{"compound": "thermal ALD of Ru on Ru(10-15) using RuO4 and H2", "system": "doses: 10 Pa for 2 s then 100 Pa for 10 s, with 5 s purges", "method": "a mean-field microkinetic model on RPBE//rev-vdW-DF2 (worse than guessing on published processes)", "remark": "this model missed its lab check; every site acts as a step edge in the model", "ALD window start temperature (temperature scan 50 to 400 °C) [°C]": 175}
{"compound": "thermal ALD of Rh on Rh(111) from Rh(C2H4)2Cp, then N2H4", "system": "doses: 10 Pa for 2 s then 100 Pa for 10 s, with 5 s purges", "method": "a mean-field microkinetic model on r2SCAN+rVV10//rev-vdW-DF2 (worse than guessing on published processes)", "remark": "this model missed its lab check; the model has no sink for the precursor's carbon, so any that stays limits growth; the slab's lower magnetic state isn't used", "ALD window start temperature (temperature scan 50 to 400 °C) [°C]": 375}
{"compound": "thermal atomic layer deposition of iridium from [Ir(C2H4)2(acac)] and N2O on the Ir(111) surface", "system": "doses: 10 Pa for 2 s then 100 Pa for 10 s, with 5 s purges, acac: acetylacetonate", "method": "a mean-field microkinetic model on optB88-vdW//rev-vdW-DF2 (worse than guessing on published processes)", "remark": "this model missed its lab check; depends on steps whose barriers are unknown; the model has no sink for the precursor's carbon, so any that stays limits growth", "ALD window start temperature (temperature scan 50 to 400 °C) [°C]": 250}
{"compound": "thermal ALD of Mo on Mo(321) from MoCl5, then B2H6", "system": "doses: 10 Pa for 2 s then 100 Pa for 10 s, with 5 s purges", "method": "a mean-field microkinetic model on r2SCAN+rVV10//rev-vdW-DF2 (worse than guessing on published processes)", "remark": "this model missed its lab check; every site acts as a step edge in the model; saturation is unsure, as dense layers rebuild the surface", "ALD window start temperature (temperature scan 50 to 400 °C) [°C]": 275, "T_max of the ALD window (temperature scan from 50 to 400 °C) [°C]": 400}
{"compound": "RhSi growth on the Si-terminated (011) surface of MnP-type RhSi (lattice parameters b < a < c) by thermal ALD with RhF6 first and SiH3CH3 second", "system": "doses: 10 Pa for 2 s then 100 Pa for 10 s, with 5 s purges", "method": "a mean-field microkinetic model on r2SCAN+rVV10//rev-vdW-DF2 (worse than guessing on published processes)", "remark": "this model missed its lab check; some by-products' volatility is assumed; saturation is unsure, as dense layers rebuild the surface; a dose's limit may be the assumed depth at some temperatures", "ALD window start temperature (temperature scan 50 to 400 °C) [°C]": 250, "T_max of the ALD window (temperature scan from 50 to 400 °C) [°C]": 300}